[optB88-vdW] (110)-oriented MoNb surface in I4_1/amd, t_film = 4.5 Å (remark: doubtful: the k-mesh, or the interpolation on it, may be too coarse): average DOS within approximately ±0.2 eV of the Fermi level = 1.288 states/eV per atom